First-principles data

## the aqueous cleavage of the Si-Si bond of Si(SiH3)(PH2)(OH)-SiH3 (a cluster model of silicon with phosphorus) by HF, 3 further explicit waters, etchant at 1 mol/L, an alternative to the lowest path found, associative path
ωB97M-V/SMD//B3LYP-D4 results
remark: this method missed its lab check
Gibbs energy barrier at 25 °C (largest rise from the reactants or any minimum reached first): 97.3 kJ/mol

## borosilicate glass with four B to 15 Si (modelled as Si30B8O72), reaction B-O + H2O → B-OH + H-O of one molecule with one B-O bond, at one 1.36 Å bond picked as typical, with the attacked B bonded to 3 O, and the leaving O to 1 B and 1 Si at an angle of 125° to the bond
transition-state theory on r2SCAN+rVV10 results
remark: not checked against measurements; the glass is a bond-switching model; no tunnelling or back reaction
log10 of the prefactor in s⁻¹ (including the zero-point term, 900 °C): 13.2

## GaP (space group F-43m, #216), cleavage along the (110) plane, cleaved between atomic layers 1.93 Å apart, each surface terminated by both Ga and P
r2SCAN+rVV10 on r2SCAN geometries results
remark: not checked against measurements
relaxed work of separation (both faces together, in the 1×1 cell): 2.12 J/m²
rigid work of separation (both faces together, unrelaxed): 3.24 J/m²
peak traction (in rigid separation, estimated at r2SCAN's peak opening): 20.5 GPa

## transition state for MoOF4 + SiCl(OSiH3)3 → MoOClF3 + SiF(OSiH3)3 in the gas phase, singlet path; second reactant: a molecular model of a chloride; surface modeled: silica
ωB97X-D3(BJ) results
Si-F distance (forming bond): 1.94 Å
Si-F Mayer bond order (forming bond): 0.46

## aqueous half-reaction [WO2Cl2(H2O)2] + H⁺ + e⁻ ⇌ [WOCl2(OH)(H2O)2]
r2SCAN-D4/SMD//B3LYP-D4 with 12 explicit outer waters results
remark: the method's mean absolute error on like measurements is 0.30 V
standard reduction potential vs SHE: 0.01 V

## gaseous TiCp(NMe2)3⁻, doublet, anion of: (cyclopentadienyl)tris(dimethylamido)titanium
ωB97X-D3(BJ) results
Hirshfeld charge on the Ti atom: 0.38 e
Hirshfeld charge on the cyclopentadienyl ligand: -0.33 e
least positive Hirshfeld charge on one dimethylamido ligand: -0.35 e
most positive Hirshfeld charge on one dimethylamido ligand: -0.34 e
Hirshfeld spin population on the Ti atom: 0.86
Hirshfeld spin population on the cyclopentadienyl ligand: 0.06

## Rh(211) with adsorbed CCN
rev-vdW-DF2 results
net Bader charge on the adsorbate: -0.81 e
work function change on adsorption (one adsorbate per 1.07 nm²): 0.13 eV
highest harmonic wavenumber of the adsorbate: 1592 cm-1

## addition reaction OsO4 + Si2H6 → OsO2(SiH3O)2 in the gas phase
transition-state theory with Eckart tunneling on r2SCAN-D4//ωB97X-D3(BJ) results
remark: not checked against measurements; may be far slower at low pressure
log10 of the rate constant in cm³ molecule⁻¹ s⁻¹ (100 °C, high-pressure limit): -22.8
log10 of the rate constant in cm³ molecule⁻¹ s⁻¹ (200 °C, high-pressure limit): -20.9
log10 of the rate constant in cm³ molecule⁻¹ s⁻¹ (300 °C, high-pressure limit): -19.6
log10 of the rate constant in cm³ molecule⁻¹ s⁻¹ (400 °C, high-pressure limit): -18.7

## gas-phase reaction Ir(thd)(C2H4)2 → Ir(C2H4)2 + thd, thd: 2,2,6,6-tetramethyl-3,5-heptanedionato
ωB97M-V//PBE0-D3(BJ) results
remark: not checked against measurements
bond dissociation enthalpy at 298 K: 369.4 kJ/mol
Gibbs energy of reaction at 298 K and 1 bar: 298 kJ/mol
Gibbs energy of reaction at 500 K and 1 bar: 248 kJ/mol
Gibbs energy of reaction at 700 K and 1 bar: 198 kJ/mol

## an O vacancy near the interface of SiO2 on the polar faces of 4H-SiC, 0.9 Å into the amorphous SiO2 from interface 1, the Si face, (0001), of 4H-SiC against SiO2, at a site bonded to 2 Si
HSE06 results
remark: one site in one model; this method missed its lab check
effective correlation energy U (charge +1): -1.19 eV

## amorphous gallium zinc oxide (Ga:Zn = 1:5 in atomic ratio) with interstitial chlorine, at a site where it rests at charge -1 as a chloride ion, with Cl bonded to Zn at 2.38 Å, Zn at 2.42 Å, Zn at 2.57 Å, Zn at 2.74 Å, Fermi level at the conduction band minimum, against ½Cl2
DD-PBE0 results
remark: a learned potential made the glass; not checked against measurements; one site in one model; includes a lasting rearrangement of the glass
formation energy (charge -1): -2.03 eV

## clean (100) surface of TiN, MoO2Cl2 adsorbed on a full inhibitor layer of acetylacetone (enol) (bound by Hacac → C5H7O2* + ½ H2; 3.4 per nm²), 1.78 nm² supercell
rev-vdW-DF2//r2SCAN+rVV10 results
remark: not checked against measurements; the adsorbed precursor is ionized, so this holds only at about one per cell
molecular adsorption energy (negative if bound): -0.88 eV

## Mo (space group Im-3m, #229), substitutional Ir on the Mo site at the maximum of the generalized stacking fault energy (GSFE) curve for 1/2[1-11] slip on the (110) plane
r²SCAN results
Bader charge of Ir (on the site nearest the fault plane): -1.34 e
distance from Ir to its nearest atom (on the site nearest the fault plane): 2.652 Å
Bader charge of Ir (far from the fault): -1.39 e
distance from Ir to its nearest atom (far from the fault): 2.764 Å
relaxation volume (far from the fault): -1.4 Å³

## amorphous Ga2O3 (a-Ga2O3), Ga atom (bonded to 4 O at 1.83 to 1.94 Å), quenched structure 3, no defects
r²SCAN results
remark: such values missed their lab check; a learned potential made the glass
quadrupole coupling C_Q of ⁷¹Ga: 20.8 MHz
field-gradient asymmetry η: 0.76

## a free-standing (100) film of 6 cation layers cut from brookite (Pbca) TiO2, indexed on a 9.2 × 5.4 × 5.1 Å cell, with 1 × (O replaced by 2 Cl) on each face per 28 Å² cell
one-shot HSE06 on r2SCAN+rVV10 orbitals and geometries results
remark: not checked against measurements
surface energy (mean of both faces, relative to the crystal and free HCl and H2O at 0 K): 0.71 J/m²
energy change from the bare film (per O replaced by 2 Cl, taking up HCl and giving off H2O, negative if favorable): -0.465 eV
change in ionisation energy from the bare film (from the bulk band edge, mean of both faces): 0.58 eV

## F_O defect in amorphous InGaZnO4, O site, original bond lengths 1.82 Å (Ga), 2.10 Å (In), 2.11 Å (In), Fermi energy at the CBM, relative to ½F2 and ½O2
HSE06 (relaxed in HSE06) results
remark: a learned potential made the glass; not checked against measurements; one site in one model; includes a lasting rearrangement of the glass
formation energy (charge -1): 0.52 eV